Calculated properties

## amorphous InGaZnO4 (cooled at 3 K/ps), O atom (neighbours Ga at 1.79 Å (which has 3 O), In at 2.11 Å (5 O), In at 2.29 Å (5 O); 2.33 Å from the defect) at an O vacancy holding one H (charge +1; as H on metal; the missing O was bonded to 2 In, 1 Ga and 1 Zn; nearest metals Ga at 1.6 Å, Zn at 2.0 Å, In at 2.2 Å, In at 2.6 Å and Zn at 3.3 Å)
HSE06 ΔSCF on r²SCAN geometries results
remark: not checked against measurements; a learned potential made the glass; without the cell's charged background, about 0.2 eV higher per unit of positive charge
core-level O 1s binding-energy shift (relative to its element's mean in the defect-free film): -0.04 eV

## clean CoSi2(111) with the surface stacking sequence Si/Co/Si, C atom (bonded to 3 H and N) of intact adsorbed MeNH2, surface concentration Γ = 0.91 nm⁻²
PBEsol ΔSCF on r²SCAN+rVV10 geometries results
remark: its lab check passed, but had no case like this
core-level C 1s binding energy (from the Fermi level, calibrated to one measured line): 286.16 eV

## AlHF adsorbed on Al/Rh-terminated RhAl(110)
optB88-vdW//rev-vdW-DF2 results
remark: the same calculation in rev-vdW-DF2 missed its lab check; a bond is so stretched that an adsorbate may be little more than its pieces
formation energy (against Al(s) and HF(g)): -3.26 eV

## product adduct in the gas-phase ligand-exchange reaction of AlH(CH3)2 with Si2H6 to give AlH2(CH3) and CH3SiH2SiH3, singlet state
ωB97X-D3(BJ) results
Al-C distance (bond that the reaction breaks): 3.61 Å
Al-C Mayer bond order (bond that the reaction breaks): 0.00
Si-H distance (bond that the reaction breaks): 2.80 Å
Si-H Mayer bond order (bond that the reaction breaks): 0.03
Al-H distance (bond that the reaction forms): 1.60 Å
Al-H Mayer bond order (bond that the reaction forms): 0.87

## Al(N(CH3)2)2(EtCp) adsorbed on Al-terminated RuAl(100)
optB88-vdW//rev-vdW-DF2 results
remark: the same calculation in rev-vdW-DF2 missed its lab check on binding energies
harmonic free energy of adsorption at 10 Pa (200 °C): -1.63 eV
harmonic free energy of adsorption at 10 Pa (300 °C): -1.26 eV
harmonic free energy of adsorption at 10 Pa (400 °C): -0.90 eV

## non-crystalline Ga2O3, O atom (bonded to 3 Ga at 1.85 to 1.98 Å), pristine structure from quench run 1
r²SCAN with semicore states results
remark: such values missed their lab check; a learned potential made the glass
quadrupole coupling C_Q of ¹⁷O: -4.76 MHz

## bare molybdenum(110), reaction [C2H5O]* + Mo(cht)(CO)3 → [C2H5O]Mo(cht)(CO)2* + CO (Mo(cht)(CO)3 = tricarbonyl(cycloheptatriene)molybdenum) at a full inhibitor layer of ethanol (bound by EtOH → C2H5O* + ½ H2; 5.9 per nm²), supercell area 1.54 nm², p_gas = 10 Pa
transition-state theory on optB88-vdW//r²SCAN+rVV10 results
remark: not checked against measurements; from a constrained structure, not a true saddle; the constraint may raise the top; with estimated vibrations
log10 of the rate constant of the reaction from the adsorbed state in s⁻¹ (250 °C): -15.6

## cadmium sulphide (CdS) (P63mc), beryllium on a cadmium site at an I2-type (0001) stacking fault, in the q = 0 charge state
HSE06 on r²SCAN geometries results
remark: not checked against measurements
segregation energy (on the site nearest the fault plane, negative if bound): -0.003 eV
segregation energy (on the lowest site near the fault, negative if bound): -0.014 eV

## C-doped Ru(0001)/bilayer graphene coincidence interface, 1 solute atom/0.82 nm², supercell matching 13:16 surface cells, rotation θ = 13.9°, ε(graphene) = -1%, -1%
rev-vdW-DF2 results
remark: the same calculation in r2SCAN missed its lab check; an idealized interface, with no sites tried inside the graphene
Rice-Wang change in the work of separation per solute atom (negative if embrittling) (solute on the graphene fracture surface): 4.99 eV

## transition state of the gas-phase ligand exchange Mo(CH2CHCH2)Cp(CO)2 + AlCl3 → Mo(CH2CHCH2)Cl(CO)2 + AlCpCl2, step 1 of 2 on the singlet surface
ωB97X-D3(BJ) results
magnitude of the imaginary frequency: 76 cm-1
total Hirshfeld charge on the first reactant's atoms: 0.30 e

## TaCl(OH) + Cl⁺ + 2e⁻ channel in the electron ionization of gas-phase TaCl2(OH)
PBE0-D3(BJ)//ωB97X-D3(BJ) results
remark: not checked against measurements; a ground state's spin is unsure
thermochemical threshold energy at 0 K: 17.79 eV

## Zr5Al4 (P63/mcm), structure optimized with r2SCAN
r2SCAN meta-GGA results
product ρλ of resistivity and mean free path (constant mean free path, along a): 29.4 ×10⁻¹⁶ Ω m²
product ρλ of resistivity and mean free path (constant mean free path, along c): 11.7 ×10⁻¹⁶ Ω m²
product ρλ of resistivity and mean free path (constant mean free path, from the conductivity's mean over directions): 19.6 ×10⁻¹⁶ Ω m²

## (0001) face of bare ruthenium, ordered monolayer of the phosphonic acid C4H11O3P (R-PO(OH)2 → RPO3* + H2, R = butyl), 3.17 molecules/nm², 1 per cell
optB88-vdW on rev-vdW-DF2 geometries results
remark: this kind of calculation missed its lab check; such changes were mostly too negative; noisy by about 0.05 eV
change in work function on coating: -0.84 eV

## 3C-silicon carbide (F-43m), Mn substituting for Si (MnSi), dopant-favourable growth limit, (Δμ_Mn, Δμ_Si) = (-0.39, -0.59) eV with respect to the elements
r²SCAN with HSE06 band edges results
remark: not checked against measurements
formation energy with Fermi level at valence band top (charge +1): 1.06 eV
formation energy with Fermi level at valence band top (charge 0): 2.61 eV
formation energy with Fermi level at valence band top (charge -1): 4.61 eV
formation energy with Fermi level at valence band top (charge -2): 7.09 eV
formation energy with Fermi level in mid gap: 2.18 eV

## O atom transfer from adsorbed CH3O to the Si-terminated (112) surface of tetragonal WSi2, leaving CH3*
harmonic transition-state theory on r²SCAN+rVV10//rev-vdW-DF2 results
remark: the same calculation in rev-vdW-DF2 missed its lab check on barriers; the surface itself rearranges
log10 of the forward rate constant in s⁻¹ (200 °C): -6.3
log10 of the forward rate constant in s⁻¹ (300 °C): -2.8
log10 of the forward rate constant in s⁻¹ (400 °C): -0.3
log10 of the backward rate constant in s⁻¹ (300 °C, per site at unit coverages): -13.2

## Cl substituting for one W atom at a depth of 4.6 Å in W(100)
RPBE on rescaled rev-vdW-DF2 geometries results
remark: the same calculation in rev-vdW-DF2 missed its lab check on pure metals
substitution energy (Cl taken from gaseous HCl minus ½ H2, W returned to solid W): 5.85 eV

## amorphous In-Ga-Zn oxide (In:Ga:Zn = 2:2:1), Ga atom (bonded to 5 O; 2.65 Å from the defect) at interstitial H (charge +1; as a hydroxyl; nearest metals Ga at 2.2 Å, Ga at 2.5 Å, Ga at 2.7 Å, In at 2.8 Å and Ga at 3.3 Å)
r2SCAN meta-GGA results
remark: not checked against measurements; a learned potential made the glass; without the cell's charged background, about 0.2 eV higher per unit of positive charge; with the core hole its sign may differ
initial-state Ga 1s binding-energy shift (relative to its element's mean in the defect-free film): 0.03 eV
initial-state Ga 1s binding-energy shift (relative to the same atom without the defect): 0.09 eV

## the reaction Al(CH3CH(CH2)CH3)3Br* → Al(CH3CH(CH2)CH3)2Br* + CH3CH(CH2)CH3* on Al-terminated Al3Ti(110)
rev-vdW-DF2 results
remark: this method puts whole depositions too far uphill
reaction energy (each species adsorbed separately): -0.30 eV

## amorphous In-Si-Zn-O (In:Si:Zn = 3:1:2)
r2SCAN meta-GGA results
remark: a learned potential made the glass; not checked against measurements
mean coordination number of O: 3.46

## splitting of SiF3-OAs(OH)2 (model cluster for arsenic-doped oxide) at its Si–O bond with HF as the etchant in aqueous medium, explicit solvation by 3 further H2O, 1 mol dm⁻³ etchant, by an associative mechanism
r²SCAN-D4/SMD//B3LYP-D4 results
remark: this method missed its lab check; the change with temperature is unreliable
log10 of the Eyring rate per bond in s⁻¹ (80 °C, 1 mol/L of etchant): 6.2

## W substituting for Ti in amorphous Ti35Al15N50, mean value over the sites sampled
r2SCAN meta-GGA results
remark: not checked against measurements; a learned potential made the glass; some hops differ from the host atom's; sites were chosen for an easy hop of the host's atom
binding energy to a neighbouring Ti vacancy (positive if they attract): 0.03 eV
activation energy of the vacancy hop relative to Ti's own (barrier difference less binding): 0.10 eV

## the aqueous conversion of [Zn(C3H4N2)(OH)(H2O)3]⁺ (trigonal bipyramidal, singlet, ligand bound by 1 ring N, protonated at ring N) to [Zn(C3H4N2)(OH)(H2O)2]⁺ (tetrahedral, singlet, ligand bound by 1 ring N, protonated at ring N), balanced by liquid water; ligand, in any protonation state: pyrazole
ωB97M-V/SMD//B3LYP-D4 with no outer waters results
remark: not checked against measurements
standard Gibbs energy change at 25 °C: 0.4 kJ/mol

## gas-phase reaction Zr(NEt2)4 + HF → ZrF(NEt2)3 + HNEt2
transition-state theory on PBE0-D3(BJ) results
remark: not checked against measurements; the reactants first form a complex; the barrier from the reactants' complex may be much higher
log10 of the rate per molecule in s⁻¹ under 100 Pa of the co-reactant (200 °C): 6.8
log10 of the rate per molecule in s⁻¹ under 100 Pa of the co-reactant (300 °C): 6.0
log10 of the rate per molecule in s⁻¹ under 100 Pa of the co-reactant (400 °C): 5.4

## clean TiN(100), surface Ti atom (bonded to 5 N, and to 2 C of the adsorbate; 0.1 Å below the adsorbate-free surface's top heavy atom; one of 2 alike) beside intact adsorbed pyridine, surface concentration Γ = 0.86 nm⁻²
RPBE ΔSCF on r²SCAN+rVV10 geometries results
remark: its lab check passed, but had no case like this; its calibration, in a metal, may not carry over
core-level Ti 2p3/2 binding energy (from the Fermi level, calibrated to one measured line): 454.84 eV